{"compound": "WMoS2Te2", "space_group": "#156", "method": "LDA", "atomic volume [Å3/atom]": 20.1}